## BeCN2 in Pna21
r2SCAN results
magnetic moment: 0.00 μB per atom